Computed values

HISS predicts that a Si-centred dangling bond with mixed Si₂O back-bonding near SiO2 on Si-strained Si0.75Ge0.25(001) (0.7 Å into the Si0.75Ge0.25 from interface 2, total charge +1, reaction: Si-F → bare Si + F in a nearby bond) (remark: one path at one site in one model; not checked against measurements) has an E_FS relative to neutral passivated site + hole at Si0.75Ge0.25 VBM of 1.64 eV.